First-principles data

With GGA-PBEsol, we obtain for Ba2In2O5 (P4/mmm) (remark: doubtful) a static permittivity of 63.4.